Compound	Symmetry	Functional	Incompressibility [GPa]	measured
SnAl3IrMn3	P-6m2	MACE-MPA-0 (machine-learned potential)	102	-
InYAl2N4	P-42m	DFT-PBEsol	156	-
aluminium nitride	Fm-3m	rSCAN	280	bulk modulus 221 GPa (rock-salt, high-pressure phase, zero-pressure value, energy-dispersive XRD)
tetragonal tungstia	P4/nmm	PET-MAD-S 1.6 (machine-learned potential)	147	WO3 (P21/c): bulk modulus 27 GPa